Simulation summary

* ZnSiAs2 [Pmc21]: HSE06 hybrid DFT theoretical minimum direct energy gap 0.98 eV; vs measured: ZnSiAs2 (chalcopyrite, I-42d): smallest direct gap = 2.13 eV (300 K, A transition, pseudodirect material)
* Sr3YO4 [Pm-3m, no. 221]: r2SCAN meta-GGA smallest principal plasma frequency ħω_p 3.79 eV, ratio of the two largest principal plasma energies (smaller/larger) 1, solar-weighted absorptance of a planar surface 55 %, visible light transmission (VLT) at 200 nm film thickness 23 %, plasmonic quality factor −ε1/ε2 at 555 nm 0.00, reflectance R at λ = 555 nm 9 %
* ScTi4C4O [P42/m, no. 84], (001) surface: r2SCAN meta-GGA WF 3.69 eV
* Sr2AgInAs2H2 [P-4m2]: r2SCAN meta-GGA average volume per atom 20.4 Å³ per atom
* AgInSeS [I212121, no. 24]: HSE06 hybrid DFT E_f -0.55 eV per atom
* lead manganite [Fd-3m, no. 227], temperature: 300: Boltzmann equation in PET-OMat, on a structure that the potential relaxed and DFT didn't average phonon linewidth-to-frequency ratio at room temperature from the Boltzmann transport equation with a machine-learned interatomic potential 11.71 %
* Ni2Be3B [R-3m]: r2SCAN meta-GGA average volume per atom 7.8 Å³ per atom
* PbSnW2O8 [P21, no. 4]: r2SCAN+rVV10 D_calc 7.13 g/cm^3, E_hull (compound itself excluded from the hull) 49 meV/atom, cohesive energy Ec 5.89 eV per atom
* ZnBe4Te5 [I-4, no. 82]: DD-r2SCANH with spin-orbit coupling theoretical Eg 2.81 eV
* KPrCd2S4 [P-3m1, no. 164]: r2SCAN meta-GGA (remark: 4f levels left out) theoretical Eg 2.26 eV
* PtSnSe [Pca21, no. 29], gap: HSE06, wavelength: 589, thickness: 500: r2SCAN+rVV10 with independent particles and HSE06's gap, where absorption reaches 1 per μm (remark: by direct transitions alone, 0.57 eV above the indirect gap) photon energy at which the absorption coefficient reaches 1 μm⁻¹ 1.26 eV
* LiMo3N4 [P63/mmc, no. 194]: r2SCAN meta-GGA bulk elastic modulus 239 GPa